At the DFT-r2SCAN level, B2 WMo shows an average DOS within approximately ±0.2 eV of the Fermi level of 0.469 states/eV per atom and an avg. Fermi velocity vF of 6.530 10⁵ m/s.
According to DFT-r2SCAN, TiP-type zirconium monoarsenide (+3.6% biaxial strain in (0001), no Poisson relaxation) has an average DOS within approximately ±0.2 eV of the Fermi level of 0.376 states/eV per atom, a total energy per atom referenced to zero strain of 41.74 meV/atom and a mean in-plane stress σ∥ (positive = tensile) of 8.352 GPa.
According to DFT-PBEsol, δ-AuSn in P63/mmc (+2% biaxial strain in the (11-20) plane) has an average DOS within approximately ±0.2 eV of the Fermi level of 0.328 states/eV per atom, an avg. Fermi velocity vF of 11.24 10⁵ m/s, a total energy per atom referenced to zero strain of 4.244 meV/atom and a mean in-plane stress σ∥ (positive = tensile) of 1.683 GPa.
At the DFT-PBE level, TiTaAl₂ in Pmmm, no. 47 shows an average DOS within approximately ±0.2 eV of the Fermi level of 0.640 states/eV per atom, an avg. Fermi velocity vF of 4.161 10⁵ m/s, a direction-averaged ωp of 5.125 eV and a direction-averaged resistivity scaling figure of merit (ρ0λ) of 10.02 10⁻¹⁶ Ω m².
At the PW91 level, tetragonal titanium hydride shows an average DOS within approximately ±0.2 eV of the Fermi level of 0.395 states/eV per atom.
According to optB88-vdW, IrAl₃ in P6₃/mmc, no. 194 (ε_biax = -1.5% in the (0001) plane) has an average DOS within approximately ±0.2 eV of the Fermi level of 0.229 states/eV per atom.
According to DFT-PBEsol, gamma-CuTi-type TiAg (remark: doubtful) has an average DOS within approximately ±0.2 eV of the Fermi level of 0.495 states/eV per atom and an avg. Fermi velocity vF of 3.610 10⁵ m/s.
According to DFT-r2SCAN, MoRu₃ in P-6m2, no. 187 has an average DOS within approximately ±0.2 eV of the Fermi level of 0.929 states/eV per atom, an avg. Fermi velocity vF of 4.804 10⁵ m/s, a direction-averaged ωp of 7.111 eV, an in-plane Drude plasma frequency of 7.392 eV, a Drude ħω_p (c-axis component) of 6.514 eV and a direction-averaged resistivity scaling figure of merit (ρ0λ) of 5.583 10⁻¹⁶ Ω m².
According to DFT-PBE, 3R-CaSi2 in R-3m (at 2 GPa) has an average DOS within approximately ±0.2 eV of the Fermi level of 0.232 states/eV per atom and an avg. Fermi velocity vF of 4.036 10⁵ m/s.
At the DFT-PBEsol level, RuIrAgCu in P3m1, no. 156 shows an average DOS within approximately ±0.2 eV of the Fermi level of 0.746 states/eV per atom, an avg. Fermi velocity vF of 4.730 10⁵ m/s, a Hill-averaged shear modulus GH of 89.18 GPa, a polycrystalline Young's modulus (Hill) of 235.7 GPa, an elastic stiffness coefficient c11 of 423.8 GPa and an elastic stiffness coefficient c12 of 164.5 GPa.
At the DFT-PBE level, rubidium arsenide in P6₃/mmc, no. 194 (in the K₃As lattice) (remark: doubtful) shows an average DOS within approximately ±0.2 eV of the Fermi level of 0.047 states/eV per atom.
According to WC, PtAl in I41/amd (on the lattice of PtCu) has an average DOS within approximately ±0.2 eV of the Fermi level of 0.237 states/eV per atom and an avg. Fermi velocity vF of 8.816 10⁵ m/s.
According to DFT-PBEsol, CuAl3 in Pm-3m has an average DOS within approximately ±0.2 eV of the Fermi level of 0.359 states/eV per atom, an avg. Fermi velocity vF of 12.13 10⁵ m/s, a Hill-averaged shear modulus GH of 39.61 GPa, a polycrystalline Young's modulus (Hill) of 105.1 GPa, an elastic stiffness coefficient c11 of 177.6 GPa and an elastic stiffness coefficient c12 of 62.18 GPa.
According to vdW-DF-C09, Nb₃Au in Pm-3n, no. 223 has an average DOS within approximately ±0.2 eV of the Fermi level of 1.446 states/eV per atom.
At the AM05 level, NiCuAl in P3m1, no. 156 shows an average DOS within approximately ±0.2 eV of the Fermi level of 0.538 states/eV per atom and an avg. Fermi velocity vF of 4.864 10⁵ m/s.
According to DFT-PBEsol, CsCl-type RhMg in Pm-3m, no. 221 (remark: doubtful) has an average DOS within approximately ±0.2 eV of the Fermi level of 0.617 states/eV per atom and an avg. Fermi velocity vF of 6.006 10⁵ m/s.
At the WC level, cubic niobium carbide shows an average DOS within approximately ±0.2 eV of the Fermi level of 0.362 states/eV per atom, an avg. Fermi velocity vF of 8.177 10⁵ m/s, a direction-averaged ωp of 7.581 eV and a direction-averaged resistivity scaling figure of merit (ρ0λ) of 7.064 10⁻¹⁶ Ω m².
At the DFT-PBEsol level, alpha′-Ag₃In (remark: doubtful) shows an average DOS within approximately ±0.2 eV of the Fermi level of 0.296 states/eV per atom.
At the PBE+D3(BJ) level, bcc potassium (at 1 GPa) shows an average DOS within approximately ±0.2 eV of the Fermi level of 0.690 states/eV per atom, an avg. Fermi velocity vF of 8.315 10⁵ m/s, a direction-averaged ωp of 4.536 eV and a direction-averaged resistivity scaling figure of merit (ρ0λ) of 19.10 10⁻¹⁶ Ω m². Measurements on K (Im-3m) at ambient pressure find a plasma energy of 3.9 eV.
At the optB88-vdW level, WV2 in Fd-3m shows an average DOS within approximately ±0.2 eV of the Fermi level of 0.564 states/eV per atom.
According to DFT-PBEsol, LiCu₂Al in Fm-3m, no. 225 has an average DOS within approximately ±0.2 eV of the Fermi level of 0.272 states/eV per atom, an avg. Fermi velocity vF of 11.06 10⁵ m/s, a Hill-averaged shear modulus GH of 48.15 GPa, a polycrystalline Young's modulus (Hill) of 124.8 GPa, an elastic stiffness coefficient c11 of 126.8 GPa and an elastic stiffness coefficient c12 of 89.97 GPa.
According to DFT-PBEsol, fluorite-type CoSi2 in Fm-3m (at 8 GPa) has an average DOS within approximately ±0.2 eV of the Fermi level of 0.324 states/eV per atom, an avg. Fermi velocity vF of 7.736 10⁵ m/s, a direction-averaged ωp of 6.612 eV and a direction-averaged resistivity scaling figure of merit (ρ0λ) of 9.021 10⁻¹⁶ Ω m². In experiments on CoSi2 (Fm-3m) at ambient pressure, the plasma energy is 5.8 eV (optical).
According to DFT-PBEsol, NaTl-type LiZn in Fd-3m, no. 227 has an average DOS within approximately ±0.2 eV of the Fermi level of 0.305 states/eV per atom, an avg. Fermi velocity vF of 10.14 10⁵ m/s, a Hill-averaged shear modulus GH of 30.26 GPa, a polycrystalline Young's modulus (Hill) of 75.11 GPa, an elastic stiffness coefficient c11 of 65.90 GPa and an elastic stiffness coefficient c12 of 39.52 GPa.
At the WC level, Hf₂NbC₂N in I4mm, no. 107 shows an average DOS within approximately ±0.2 eV of the Fermi level of 0.288 states/eV per atom.